First-principles data

[rev-vdW-DF2] the reaction BH2OC(CF3)(CHC(CF3)(O))* → BHOC(CF3)(CHC(CF3)(O))* + H* on Ir(111) (remark: not checked against measurements; a bond is so stretched that an adsorbate may be little more than its pieces; a lower, chelated state may have been missed): reaction energy relative to isolated adsorbed species, without coadsorbate interactions = -0.22 eV
[RPBE//r2SCAN+rVV10] Si(001) 2×1 surface without co-adsorbates, reaction SiH2Cl* → SiH2* + Cl* (decomposition of an adsorbed fragment; the group's Cl moves to a surface Si atom that is three or more bonds from its site, and its Si atom bonds to a surface Si atom that is two bonds from its site) at the two atoms of one dimer (Ge-SiH2Cl and Ge-Cl), 2.36 nm² surface cell (remark: not checked against measurements; a state with two lone dangling bonds may have a lower, spin-polarized form; the reference surface relaxed to a lower form): energy change of the reaction = -0.28 eV
[r2SCAN+rVV10//rev-vdW-DF2] elementary step CHCCHCC* + * → CHCC* + CHC* on Al-terminated NiAl(100) (remark: not checked against measurements): reaction energy relative to isolated adsorbed species, without coadsorbate interactions = -0.12 eV
[r2SCAN+rVV10] otherwise H-covered Ge(001)-2×1, reaction SnH3* + H* → SnH2* + H2(g) (elimination from an adsorbed fragment; the group's H leaves with the other site's H) at the two atoms of one dimer (Ge-SnH3 and Ge-H), 2.56 nm² cell (remark: not checked against measurements; the path's product lies well above the lowest): E_rxn to fully separated products = 1.61 eV, reaction energy to the adsorbed products, before desorption = 1.55 eV, ΔE_des of the gaseous product = 0.06 eV
[rev-vdW-DF2] Cl loss from adsorbed SiH2Cl2 to give SiH2Cl* and Cl* on the Ni/Si termination of NiSi(111) after preadsorption of 8.6 CO/nm², surface cell area 1.16 nm² (remark: not checked against measurements; the surface itself rearranges; the layer rearranges into a higher form than its reference, and a lower one may exist): reaction energy relative to isolated adsorbed species, without coadsorbate interactions = -0.25 eV
[r2SCAN+rVV10//rev-vdW-DF2] surface reaction CF2C(O)CC(CF3)O* → CF3C(O)CC(CF)O* + F* over θ-CuAl2(101) (Al/Cu termination) (remark: not checked against measurements): reaction energy relative to isolated adsorbed species, without coadsorbate interactions = -1.42 eV
[rev-vdW-DF2//r2SCAN+rVV10] α-AlF3(01-12) carrying one AlF3 adspecies, ligand transfer F* + Al(NMe2)3 → NMe2* + AlF(NMe2)2, which hands NMe2 to the added Al atom (originally bonded to 5 F), 1.92 nm² surface cell (remark: not checked against measurements; the product has a lower form): ΔE_rxn (separated reactants → separated products) = -0.05 eV
[r2SCAN+rVV10//rev-vdW-DF2] the reaction NH3* → NH2* + H* on Mo(321) precovered with 2.7 CH2CHCH2 per nm², 1.11 nm² cell (remark: not checked against measurements): reaction energy relative to isolated adsorbed species, without coadsorbate interactions = -1.40 eV
[RPBE//r2SCAN+rVV10] otherwise bare InAs(110), reaction C2H5* + H* → C2H6(g) (recombinative desorption) at two top atoms that face each other across a trough (In-C2H5 and As-H), 1.57 nm² surface cell (remark: not checked against measurements): E_rxn to fully separated products = -1.30 eV, reaction energy to the adsorbed products, before desorption = -1.12 eV, ΔE_des of the gaseous product = -0.17 eV
[rev-vdW-DF2] the reaction Si3H8* → SiH3SiHSiH3* + H* on Si-terminated C54-TiSi2(111) precovered with 3.7 N(CH3)2 per nm², 1.36 nm² cell (remark: not checked against measurements; an adsorbed state may be short-lived; it may split as it lands; the surface itself rearranges; the layer rearranges into a higher form than its reference, and a lower one may exist): reaction energy relative to isolated adsorbed species, without coadsorbate interactions = 0.00 eV
[RPBE//rev-vdW-DF2] CH2CHNCCH2(a) → CH2CNCCH2(a) + H(a) on CoSi2(110)-Co/Si (remark: not checked against measurements; the surface itself rearranges): reaction energy relative to isolated adsorbed species, without coadsorbate interactions = 0.26 eV
[r2SCAN+rVV10//rev-vdW-DF2] AlF2* → AlF* + F* on Pt(111) (remark: this method puts whole depositions too far uphill): reaction energy relative to isolated adsorbed species, without coadsorbate interactions = 1.40 eV
[r2SCAN+rVV10] phosphosilicate glass (P/Si molar ratio 0.125, simulated as Si32P4O74), reaction Si-O + H2S → Si-SH + H-O of one molecule with one Si-O bond, attack on Si bonded to 4 O, cleaving one typical 1.62 Å bond to O that bridges 2 Si at 141° (remark: this method missed its lab check on reaction energies; the glass is a bond-switching model; other bonds change too): overall reaction energy from the free gas molecule and guest-free glass to the product (negative if downhill) = 1.56 eV
[RPBE//rev-vdW-DF2] N2H4* → NH2NH* + H* on Rh(211) already carrying 5.6 × 10¹⁴ Cl adatoms/cm², surface cell area 1.07 nm² (remark: not checked against measurements): reaction energy relative to isolated adsorbed species, without coadsorbate interactions = 0.51 eV
[RPBE//rev-vdW-DF2] reaction SiH3CH3* → SiH2CH3* + H* on Si-terminated IrSi(011) (axes b < a < c) precovered with 2.5 CH2CHCH2 per nm², surface cell area 1.57 nm² (remark: not checked against measurements): reaction energy relative to isolated adsorbed species, without coadsorbate interactions = -1.19 eV
[r2SCAN+rVV10//rev-vdW-DF2] H2O* + I* -> HI* + OH* on Mo/Si-terminated tetragonal MoSi2 (110) (remark: not checked against measurements): reaction energy relative to isolated adsorbed species, without coadsorbate interactions = 0.88 eV
[RPBE//rev-vdW-DF2] reaction HfH(cyclo[CCHCHCHCH])Cp(NH)* → HfHCp(NH)* + cyclo[CCHCHCHCH]* on Hf/N-terminated HfN(100) (remark: this method puts whole depositions too far uphill): reaction energy relative to isolated adsorbed species, without coadsorbate interactions = 0.79 eV
[rev-vdW-DF2] CH3NC(CH3)(O)NCH3* → CH3NC(CH3)O* + CH3N* on Cu(111) (remark: not checked against measurements): reaction energy relative to isolated adsorbed species, without coadsorbate interactions = -1.40 eV
[r2SCAN on r2SCAN+rVV10 geometries] vitreous Nb2O5, reaction Nb-O + NH3 → Nb-NH2 + H-O of one molecule with one Nb-O bond, one bond selected for low E_product, r = 1.86 Å, θ(Nb–O–Nb) = 110°, nearest neighbors of attacked Nb: 5 O, of leaving O: 2 Nb (remark: the same calculation in r2SCAN+rVV10 missed its lab check on reaction energies; a learned potential made the glass; other bonds change too; the search is unsure in glasses with a metal; the attacked bond doesn't fully break; counted from a lower form of the glass): overall reaction energy from the free gas molecule and guest-free glass to the product (negative if downhill) = -0.72 eV
[rev-vdW-DF2] the reaction CH3CH* → CH3C* + H* on Al-terminated D023-ZrAl3(110) (remark: not checked against measurements): reaction energy relative to isolated adsorbed species, without coadsorbate interactions = 0.58 eV
[RPBE//rev-vdW-DF2] AlH2Cl(a) → AlH2(a) + Cl(a) on RuAl(110)-Al/Ru (remark: this method puts whole depositions too far uphill): reaction energy relative to isolated adsorbed species, without coadsorbate interactions = 1.07 eV
[HSE06-D3(BJ)//r2SCAN+rVV10] hydroxylated α-Al2O3(0001), with 15.3 bridging OH per nm², reaction O-H* + Ga(NMe2)3 → O-Ga(NMe2)2* + HNMe2 (first ligand exchange), 1.37 nm² cell (remark: not checked against measurements; other bonds change too): ΔE_rxn (separated reactants → separated products) = -1.09 eV, reaction energy ΔEr before product desorption, referenced to the separated reactants = -1.76 eV, energy required to desorb the gaseous product = 0.67 eV
[rev-vdW-DF2//r2SCAN+rVV10] hydroxylated β-Ga2O3(010), with 5.8 terminal OH and 5.8 bridging OH per nm², reaction O-H* + SiH2Cl2 → O-SiH2Cl* + HCl (first ligand exchange), 1.37 nm² cell (remark: not checked against measurements): net energy change from isolated reactants to isolated products at the most favorable site examined = -0.43 eV
[PBE0-D3(BJ) on r2SCAN+rVV10 geometries] a-SiBCN containing 8 at.% H (Si28B24N54C8H10 cell), reaction B-C + HBr → B-Br + H-C of one molecule with one B-C bond, single typical site: bond length 1.55 Å, B under attack with 2 N and 1 C neighbors, departing C with 2 B and 2 Si neighbors at 99°, 111° and 118° to the bond (remark: the same calculation in r2SCAN+rVV10 missed its lab check on reaction energies; the glass is a bond-switching model; this glass's gap and easiest reactions may be those of defects; the molecule splits at another bond first): overall reaction energy from the free gas molecule and guest-free glass to the product (negative if downhill) = 0.68 eV